Simulation summary

1. IrNi(001) surface in I41/amd, #141, 5.6 Å slab: r²SCAN+rVV10 average DOS within approximately ±0.2 eV of the Fermi level 1.626 states/eV per atom
2. PdNi2Sn4 in R-3m, (0001) surface, 8.9 Å film: r2SCAN average DOS within approximately ±0.2 eV of the Fermi level 0.531 states/eV per atom
3. TaRu3Co2Al4 in Amm2, #38, V_Co⁰ defect (next to 8 Al, 4 Co and 2 Ru), 40-atom supercell, referenced to the pure elements: r2SCAN (remark: doubtful) ΔEf 1.17 eV
4. chalcopyrite AgGaSe2, In_Ga defect, 1 in every 8 substituted: HSE06 substitution energy E_sub 0.17 eV
5. Rh2NiZn3 in P4/mmm: WC average DOS within approximately ±0.4 eV of the Fermi level 0.663 states/eV per atom
6. BaZnAlSi2 in I-4m2, (100) surface, 6.7 Å film: r²SCAN+SOC vacuum work function 3.40 eV
7. CuIn2AsSe2(100) surface in I-4m2, #119, 4.2 Å slab: LDA (remark: doubtful: it includes the strain energy of another functional's geometry) surface energy per unit area 0.48 J/m^2
8. PtSnMoS6 in P312: PBEsol+DMFT largest persistent d-electron local moment in the paramagnet 0.352 Bohr magnetons, largest instantaneous d-shell magnetic moment 1.900 Bohr magnetons
9. RuCuO4 in Pnc2, #30, Ti_Ru defect, 1 in every 4 substituted: r2SCAN (remark: doubtful: the cells may be in different spin or electronic states, so their differences needn't come from the stated change) average DOS within approximately ±0.4 eV of the Fermi level 0.328 states/eV per atom, degree of spin polarisation around EF 13.19 %, net μ_spin per cell 2.011 Bohr magnetons
10. ScTiO in P4/nmm, #129, V_O⁰ defect, 24-atom supercell, referenced to the pure elements: SevenNet-0 (machine-learned potential) ΔEf 5.23 eV
11. CoPdPt2Cu10 in Pm, #6: r2SCAN average DOS within approximately ±0.4 eV of the Fermi level 0.386 states/eV per atom, degree of spin polarisation around EF -19.18 %, largest atomic spin magnetic moment 1.918 Bohr magnetons
12. ScBiSe in P4/nmm, #129: PET-OMAD-S (machine-learned potential) (remark: without LO-TO splitting) highest-frequency Γ mode without LO–TO splitting 233 cm-1
13. TlKRb2I4 in P2/m, neutral K-on-Rb antisite (site 1 of 2), 32-atom cell, chemical potentials of the pure elements: PET-OMat-S+D3(BJ) (machine-learned potential) ΔEf 0.02 eV
14. Sc6HfZrO2 in Cm: optPBE-vdW V/N 19.1 Å3/atom
15. EuFCl(100) surface in P4/nmm, #129, 8.0 Å slab: HSE06 magnetization M 2.33 μ_B/atom
16. Ti4As3 in I-43d, #220: PBEsol average DOS within approximately ±0.4 eV of the Fermi level 0.792 states/eV per atom